DFT results

## GeO2 [I-4m2]
r²SCAN results
bulk-to-shear modulus ratio: 1.50
longitudinal wave speed c_L: 3.92 km s⁻¹
shear sound velocity: 2.33 km s⁻¹
average sound speed v_avg: 2.58 km s⁻¹
Debye temperature T_D: 298 K
κ_min: 0.72 W m-1 K-1
measured: GeO2 (amorphous): Debye temperature 309 K (low-temperature limit); GeO2 (rutile, P42/mnm): longitudinal speed of sound 8.56 km/s (293 K, Hill average of single-crystal elastic constants, ultrasonic pulse), transverse speed of sound 4.85 km/s (polycrystal)

## Zr3NiIrAuAl3 [P-6]
r²SCAN results
remark: metallic, and in good metals electrons carry most of the heat
bulk-to-shear modulus ratio: 2.01
longitudinal wave speed c_L: 5.47 km s⁻¹
shear sound velocity: 2.99 km s⁻¹
average sound speed v_avg: 3.34 km s⁻¹
Debye temperature T_D: 384 K
κ_min: 0.95 W m-1 K-1

## La3Mg2Au2Si4 [Immm]
r²SCAN results
remark: metallic, and in good metals electrons carry most of the heat
bulk-to-shear modulus ratio: 1.60
longitudinal wave speed c_L: 4.85 km s⁻¹
shear sound velocity: 2.83 km s⁻¹
average sound speed v_avg: 3.14 km s⁻¹
Debye temperature T_D: 331 K
κ_min: 0.73 W m-1 K-1

## SrCaMg2Sn2 [P-3m1]
r²SCAN results
remark: metallic, and in good metals electrons carry most of the heat
bulk-to-shear modulus ratio: 1.29
longitudinal wave speed c_L: 4.40 km s⁻¹
shear sound velocity: 2.72 km s⁻¹
average sound speed v_avg: 3.00 km s⁻¹
Debye temperature T_D: 293 K
κ_min: 0.59 W m-1 K-1

## Ca2CuSn2 [C2/m]
r²SCAN results
remark: metallic, and in good metals electrons carry most of the heat
bulk-to-shear modulus ratio: 1.52
longitudinal wave speed c_L: 4.41 km s⁻¹
shear sound velocity: 2.61 km s⁻¹
average sound speed v_avg: 2.89 km s⁻¹
Debye temperature T_D: 293 K
κ_min: 0.62 W m-1 K-1

## Sc4SiN3 [P63/mmc]
r²SCAN results
remark: metallic, and in good metals electrons carry most of the heat
bulk-to-shear modulus ratio: 1.32
longitudinal wave speed c_L: 9.17 km s⁻¹
shear sound velocity: 5.63 km s⁻¹
average sound speed v_avg: 6.22 km s⁻¹
Debye temperature T_D: 783 K
κ_min: 2.0 W m-1 K-1

## BaCo2Ge2 [Fddd]
r²SCAN results
remark: metallic, and in good metals electrons carry most of the heat
bulk-to-shear modulus ratio: 2.27
longitudinal wave speed c_L: 4.23 km s⁻¹
shear sound velocity: 2.23 km s⁻¹
average sound speed v_avg: 2.49 km s⁻¹
Debye temperature T_D: 275 K
κ_min: 0.66 W m-1 K-1

## Mn2Ni3Pt3 [Pmmm]
r²SCAN results
remark: metallic, and in good metals electrons carry most of the heat
bulk-to-shear modulus ratio: 2.09
longitudinal wave speed c_L: 4.86 km s⁻¹
shear sound velocity: 2.63 km s⁻¹
average sound speed v_avg: 2.93 km s⁻¹
Debye temperature T_D: 369 K
κ_min: 1.0 W m-1 K-1